Simulation summary

Calculations on the (01-12) face of geikielite (MgTiO3) with r²SCAN+U yield a surface energy of 1.36 J/m2. Calculations on BaTiOF4 (Pbcm, No. 57) with DFT-HSE06 yield a static dielectric constant of 17.9.